Simulation summary

an As dangling bond (backed by one Al, one Ga and one In) near the interface of Al2O3 on As-terminated In0.5Ga0.5As(001), 0.8 Å into the In0.5Ga0.5As from interface 2, the lower As-terminated (001) face of In0.5Ga0.5As against Al2O3 by HSE06 (remark: one site in one model; one charge is only metastable; the defect moves or rebonds away from this site; the carrier is trapped on other atoms nearby; this method failed its lab check on Si and SiC; includes rebonding) → vertical trap level above EV of In₀.₅Ga₀.₅As, charge state 0 → +1 -0.09 eV, ΔQ between the relaxed geometries of charge states +1 and 0 6.3 amu^½ Å